Compound, Case, Theory, Remark, Transition-state energy relative to the gas-phase molecule and pristine glass [eV], Barrier to reaction from the molecule's energetically most favourable state beside the bond [eV]
Si22C22O33H66 supercell representing low-k OSG (SiCOH) with one terminal methyl per Si, "reaction Si-CH3 + CH3OH → Si-OCH3 + CH4 of one molecule with one Si-CH3 bond, a single typical 1.86 Å bond between the attacked Si (bound to 2 O, 2 C) and the leaving C (bound to 3 H, 1 Si, angles to the bond 110°, 111°, 112°)", rev-vdW-DF2 on r²SCAN+rVV10 geometries, "barely checked against measurements; the glass is a bond-switching model; probably about 0.2 eV too low, to judge by coupled cluster on molecules", 1.92, 2.16
organosilicate glass (SiCOH) with CH3/Si = 1/3 (Si30C10O55H30 model), "reaction Si-O + CH3OH → Si-OCH3 + H-O of one molecule with one Si-O bond, for one representative 1.62 Å Si–O bond, attacked Si coordinated by 4 O, leaving O by 2 Si, Si–O–Si angle 136°", r²SCAN+rVV10, "barely checked against measurements; the glass is a bond-switching model; probably about 0.2 eV too low, to judge by coupled cluster on molecules; the highest of 2 saddles", 1.47, 1.53